DFT results

low-density amorphous structure of InGaZnO4 at 5.24 grams per cubic centimetre, Zn atom (neighbours O at 1.94, 1.95, 1.98 and 2.17 Å; nearest metal In at 3.10 Å; 2.6 Å from the defect) at interstitial H (charge +1; as a hydroxyl; nearest metals Ga at 2.5 Å, Ga at 2.6 Å, Zn at 2.6 Å, In at 2.7 Å and Ga at 2.9 Å) | r2SCAN ΔSCF (remark: not checked against measurements; a learned potential made the glass; without the cell's charged background, about 0.2 eV higher per unit of positive charge) | zinc 2p core-level binding energy minus its mean value in the film without defects: 0.43 eV